Calculated properties

crystal	space group	case	method	remark	result
InGaZnO4 (IGZO)	P2/m	Mg–N defect pair (Mg_Zn–N_O), ordered cation arrangement, at the O site with 2 Ga and 2 Zn nearest neighbours, mean distance 2.03 Å, net magnetization 1 μB in charge state +2 and 0 μB in charge state +1, metastable structure in charge state +2	HISS	one charge is never the lowest (negative U); the pair isn't bound at some charges; such barriers missed their lab check, and real ones can be far lower	classical electron-capture energy barrier from the crossing of the configuration-coordinate curves, initial charge +2 0.08 eV; Eb (Marcus), electron capture, q = +2 0.09 eV; Eb (Marcus), hole capture, q = +1 0.00 eV
diamond-cubic germanium	Fd-3m	Al–Ga defect pair (Al_Ge–Ga_Ge), μ_tot(q = -1) = 1 μB, μ_tot(q = -2) = 0 μB	DD-r²SCAN	the pair isn't bound at some charges; from an extrapolated curve; such barriers missed their lab check, and real ones can be far lower	classical hole capture barrier at charge -2 from the configuration coordinate diagram 0.43 eV
MgO	Fm-3m	Cd on Mg's site, net spin 1 μB at charge +1 and 0 μB at charge 0	DD-r²SCAN	from an extrapolated curve; such barriers missed their lab check, and real ones can be far lower	classical hole capture barrier at charge 0 from the configuration coordinate diagram 0.01 eV
cubic gallium(III) arsenide	-	Rh incorporated on the Ga sublattice (Rh_Ga), μ_tot(q = 0) = 2 μB, μ_tot(q = -1) = 3 μB	DD-r²SCAN	the spin is unsure; the carrier changes its orbital on the way; such barriers missed their lab check, and real ones can be far lower	classical electron-capture energy barrier from the crossing of the configuration-coordinate curves, initial charge 0 0.48 eV; Eb (Marcus), electron capture, q = 0 0.54 eV; Eb (Marcus), hole capture, q = -1 0.55 eV
monoclinic hafnium dioxide	-	W–H defect pair (W_Hf–H_i), net magnetization 2 μB (q = -1), 1 μB (q = -2), metastable geometry for q = -2	HISS	such barriers missed their lab check, and real ones can be far lower	classical electron-capture energy barrier from the crossing of the configuration-coordinate curves, initial charge -1 0.22 eV
zinc blende cadmium telluride	-	Tc incorporated on the Cd sublattice (Tc_Cd), μ_tot(q = +1) = 4 μB, μ_tot(q = 0) = 5 μB	DD-r²SCAN	the spin is unsure; such barriers missed their lab check, and real ones can be far lower	classical electron-capture energy barrier from the crossing of the configuration-coordinate curves, initial charge +1 0.96 eV
beta-silicon nitride	P6_3/m	Ge–Hf defect pair (Ge_Si–Hf_Si), net magnetization 1 μB (q = -1), 0 μB (q = -2), metastable geometry for q = -2	HISS	one charge is never the lowest (negative U); such barriers missed their lab check, and real ones can be far lower	classical electron-capture energy barrier from the crossing of the configuration-coordinate curves, initial charge -1 0.05 eV; Eb (Marcus), electron capture, q = -1 0.06 eV
sinoite (disilicon dinitride oxide)	-	Sb incorporated on the Si sublattice (Sb_Si), net magnetization 1 μB (q = -2), 0 μB (q = -3), metastable geometry for q = -3	DFT (r2SCAN)	one charge is never the lowest (negative U); the same atoms are lower as another defect; such barriers missed their lab check, and real ones can be far lower	classical electron-capture energy barrier from the crossing of the configuration-coordinate curves, initial charge -2 0.07 eV; Eb (Marcus), electron capture, q = -2 0.06 eV
β-Ga2O3	C2/m	Sn on Ga's site next to a vacancy of O, on the Ga site with 6 O neighbours at a mean 2.00 Å and the O site with 4 Ga neighbours at a mean 2.01 Å, net spin 1 μB at charge +2 and 0 μB at charge +1, in a metastable form at charge +2 and +1	DFT (r2SCAN)	one charge is never the lowest (negative U); the pair isn't bound at some charges; the host also self-traps holes; such barriers missed their lab check, and real ones can be far lower	classical hole capture barrier at charge +1 from the configuration coordinate diagram 0.05 eV; Eb (Marcus), hole capture, q = +1 0.06 eV
θ-aluminium oxide	C2/m	Al vacancy (V_Al), Al site type: 4 × O at mean 1.77 Å, spin polarization 3 μB at q = 0 and 2 μB at q = -1	DFT (r2SCAN)	the spin is unsure; from an extrapolated curve; such barriers missed their lab check, and real ones can be far lower	classical hole capture barrier at charge -1 from the configuration coordinate diagram 0.05 eV; Eb (Marcus), hole capture, q = -1 0.06 eV
α-quartz SiO2	P3221	Mg on Si's site next to a vacancy of O, net spin 1 μB at charge +1 and 0 μB at charge 0	DD-r²SCAN	from an extrapolated curve; such barriers missed their lab check, and real ones can be far lower	classical hole capture barrier at charge 0 from the configuration coordinate diagram 0.55 eV
wurtzite aluminum nitride	P6_3mc	C–vacancy defect pair (C_N–V_Al), μ_tot(q = +2) = 0 μB, μ_tot(q = +1) = 1 μB	DFT (r2SCAN)	it has rearranged away from the named sites; the same atoms are lower as another defect; one charge is never the lowest (negative U); an unsure charge correction; such barriers missed their lab check, and real ones can be far lower	classical electron-capture energy barrier from the crossing of the configuration-coordinate curves, initial charge +2 1.59 eV; Eb (Marcus), electron capture, q = +2 0.63 eV; classical hole capture barrier at charge +1 from the configuration coordinate diagram 0.55 eV; Eb (Marcus), hole capture, q = +1 0.25 eV
wurtzite gallium(III) nitride	-	F–vacancy defect pair (F_N–V_Ga), μ_tot(q = +2) = 1 μB, μ_tot(q = +1) = 2 μB	HISS	the spin is unsure; may be a broken-symmetry spin state; the carrier's state changes on the way, so the curve is extrapolated; from an extrapolated curve; such barriers missed their lab check, and real ones can be far lower	classical electron-capture energy barrier from the crossing of the configuration-coordinate curves, initial charge +2 2.19 eV
diamond cubic silicon	Fd-3m	Al–C defect pair (Al_Si–C_i), net magnetization 1 μB (q = 0), 0 μB (q = -1), metastable geometry for q = 0	hybrid DFT (HSE06)	such barriers missed their lab check, and real ones can be far lower	classical electron-capture energy barrier from the crossing of the configuration-coordinate curves, initial charge 0 0.38 eV; Eb (Marcus), electron capture, q = 0 0.35 eV; Eb (Marcus), hole capture, q = -1 0.73 eV
zinc-blende ZnS	F-43m	interstitial H, net spin 1 μB at charge 0 and 0 μB at charge -1	HISS	one charge is never the lowest (negative U); such barriers missed their lab check, and real ones can be far lower	classical electron-capture energy barrier from the crossing of the configuration-coordinate curves, initial charge 0 0.41 eV; Eb (Marcus), electron capture, q = 0 0.16 eV; classical hole capture barrier at charge -1 from the configuration coordinate diagram 0.57 eV; Eb (Marcus), hole capture, q = -1 0.19 eV
anatase (titania)	-	Cr incorporated on the Ti sublattice (Cr_Ti), μ_tot(q = +1) = 1 μB, μ_tot(q = 0) = 2 μB	DD-r²SCAN	the host also self-traps holes; such barriers missed their lab check, and real ones can be far lower	classical hole capture barrier at charge 0 from the configuration coordinate diagram 0.04 eV; Eb (Marcus), hole capture, q = 0 0.00 eV
bixbyite indium sesquioxide	Ia-3	Os incorporated on the In sublattice (Os_In), on In bonded to 6 O at 2.19 Å on average, magnetization 2 μB per cell at charge +3 and 3 μB per cell at charge +2, not the lowest-energy form at charge +2	DD-r²SCAN	from an extrapolated curve; such barriers missed their lab check, and real ones can be far lower	classical electron-capture energy barrier from the crossing of the configuration-coordinate curves, initial charge +3 0.22 eV
sphalerite zinc(II) selenide	-	Au incorporated on the Zn sublattice (Au_Zn), μ_tot(q = 0) = 1 μB, μ_tot(q = -1) = 0 μB	HISS	from an extrapolated curve; such barriers missed their lab check, and real ones can be far lower	classical hole capture barrier at charge -1 from the configuration coordinate diagram 0.43 eV
3C-SiC	F-43m	interstitial H, net spin 1 μB at charge 0 and 0 μB at charge -1, in a metastable form at charge 0	DD-r²SCAN	one charge is never the lowest (negative U); such barriers missed their lab check, and real ones can be far lower	classical electron-capture energy barrier from the crossing of the configuration-coordinate curves, initial charge 0 0.53 eV; Eb (Marcus), electron capture, q = 0 0.39 eV; Eb (Marcus), hole capture, q = -1 0.19 eV
hexagonal lanthanum(III) oxide	-	native O interstitial (O_i), net magnetization 0 μB (q = 0), 1 μB (q = -1), metastable geometry for q = 0	DFT (r2SCAN)	one charge is never the lowest (negative U); one vibration describes it poorly; the host also self-traps holes; such barriers missed their lab check, and real ones can be far lower	classical hole capture barrier at charge -1 from the configuration coordinate diagram 0.22 eV
zinc-blende GaSb	F-43m	O on Sb's site, net spin 1 μB at charge 0 and 0 μB at charge -1, in a metastable form at charge -1	DD-r²SCAN	one charge is never the lowest (negative U); from an extrapolated curve; such barriers missed their lab check, and real ones can be far lower	classical hole capture barrier at charge -1 from the configuration coordinate diagram 0.04 eV
wurtzite ZnO	P63mc	F on O's site next to a vacancy of Zn, net spin 1 μB at charge 0 and 0 μB at charge -1	hybrid DFT (HSE06)	such barriers missed their lab check, and real ones can be far lower	classical electron-capture energy barrier from the crossing of the configuration-coordinate curves, initial charge 0 0.19 eV; Eb (Marcus), electron capture, q = 0 0.41 eV; Eb (Marcus), hole capture, q = -1 0.00 eV
cubic boron nitride	-	Ni incorporated on the B sublattice (Ni_B), μ_tot(q = 0) = 3 μB, μ_tot(q = -1) = 2 μB	DFT (r2SCAN)	from an extrapolated curve; such barriers missed their lab check, and real ones can be far lower	classical electron-capture energy barrier from the crossing of the configuration-coordinate curves, initial charge 0 2.41 eV
cubic yttrium(III) oxide	Ia-3	Sn incorporated on the Y sublattice (Sn_Y), Y site type: 6 × O at mean 2.28 Å, spin polarization 1 μB at q = -2 and 0 μB at q = -3	hybrid DFT (HSE06)	one charge is never the lowest (negative U); such barriers missed their lab check, and real ones can be far lower	classical electron-capture energy barrier from the crossing of the configuration-coordinate curves, initial charge -2 0.08 eV; Eb (Marcus), electron capture, q = -2 0.08 eV
quartz-type germanium oxide	-	Ge vacancy (V_Ge), net magnetization 0 μB (q = 0), 1 μB (q = -1), metastable geometry for q = 0	hybrid DFT (HSE06)	a lower electronic state was found; it has rearranged away from the named sites; one charge is never the lowest (negative U); one vibration describes it poorly; from an extrapolated curve; such barriers missed their lab check, and real ones can be far lower	classical electron-capture energy barrier from the crossing of the configuration-coordinate curves, initial charge 0 1.13 eV; Eb (Marcus), electron capture, q = 0 0.23 eV; Eb (Marcus), hole capture, q = -1 0.02 eV
zinc blende aluminum arsenide	-	interstitial H (H_i), μ_tot(q = 0) = 1 μB, μ_tot(q = -1) = 0 μB	HISS	one charge is never the lowest (negative U); from an extrapolated curve; such barriers missed their lab check, and real ones can be far lower	classical electron-capture energy barrier from the crossing of the configuration-coordinate curves, initial charge 0 0.14 eV; Eb (Marcus), electron capture, q = 0 0.20 eV; classical hole capture barrier at charge -1 from the configuration coordinate diagram 0.00 eV; Eb (Marcus), hole capture, q = -1 0.02 eV